Computed values

1. FeB-type lanthanum monosilicide, (210) surface plane: r2SCAN+rVV10 electron work function 3.16 eV
2. CdGa7Al7PbAs16 [C2], (100) surface: r2SCAN meta-GGA surface energy γ 0.88 J/m2
3. ThHfN2 [R-3m, no. 166], (10-14) surface plane: r2SCAN meta-GGA surface energy γ 1.45 J/m2
4. Sr7Ca2O9 [P2/m, no. 10]: r2SCAN meta-GGA formation energy per atom -2.97 eV per atom